{"formula": "Sb2S2Te", "sg": "I4/mmm", "case": "at 8 GPa", "xc": "DFT-r2SCAN", "remark": "doubtful", "density of states within about 0.2 eV of the Fermi energy [states/eV per atom]": 0.089}